Simulation summary

Formula & Space group & Method & Remark & Formation enthalpy [eV atom⁻¹] & experiment \\
\hline
NaInSnO$_4$ & Pmc2$_1$ & PBE & - & -1.62 & - \\
ScYTa$_2$O$_8$ & C2 & SevenNet-l3i5+D3(BJ) (machine-learned potential) & - & -3.24 & - \\
Ga$_7$InP$_8$ & P3m1 & MACE-MPA-0 (machine-learned potential) & - & -0.38 & - \\
NiCl2 & Fm-3m & LDA & - & -0.23 & NiCl2 (CdCl2 type, R-3m): formation enthalpy -305.5 kJ/mol \\
Cs$_2$NaGaF$_6$ & Fm$\bar{3}$m & PBE & doubtful: it includes the strain energy of another functional's geometry & -2.94 & - \\
high tridymite (SiO$_2$) & - & PBEsol & - & -2.87 & SiO2 (alpha, P3121): formation enthalpy -910.94 kJ/mol (298 K) \\
Pb2TiNbO6 & Amm2 & optB86b-vdW & doubtful: it includes the strain energy of another functional's geometry & -2.36 & - \\
HfZr$_3$N$_4$ & R$\bar{3}$m & AM05 & doubtful: it includes the strain energy of another functional's geometry & -2.06 & - \\
ThSi & Pnma & MACE-MPA-0 (machine-learned potential) & - & -0.71 & formation enthalpy -126 kJ/mol, or -0.653 eV/atom (298 K) \\
Y3CoO6 & Cmc21 & PBE+U & - & -3.33 & - \\
trigonal AgAuB2C2 & P-3m1 & PET-OMat-S (machine-learned potential) & doubtful: it includes the strain energy of another functional's geometry & 0.35 & - \\
TbCrB$_4$ & Pbam & PBE & - & -0.66 & - \\
LuZnSn & Ima2 & PBEsol & - & -0.43 & - \\
Zn$_2$HgSTe$_2$ & P3m1 & RPBE & - & -0.30 & - \\
Ag$_6$InSn & P4/mmm & LAK & - & 0.05 & - \\
ZrSi3CGe3 & R3m & PET-OMat-S (machine-learned potential) & - & 0.19 & - \\